First-principles data

Calculations on the reaction P-O + NH3 → P-NH2 + H-O of one molecule with one P-O bond in BPSG with an atomic ratio B:P:Si = 3:2:14 (modeled as Si28B6P4O75) (at one 1.56 Å bond picked as typical, with the attacked P bonded to 4 O, and the leaving O to 1 P and 1 Si at an angle of 151° to the bond, before the molecule comes) with r²SCAN+rVV10 (remark: the glass is a bond-switching model) yield an atoms-in-molecules (AIM) charge on the P undergoing attack of 3.76 e and an AIM charge on the departing oxygen atom of -1.60 e.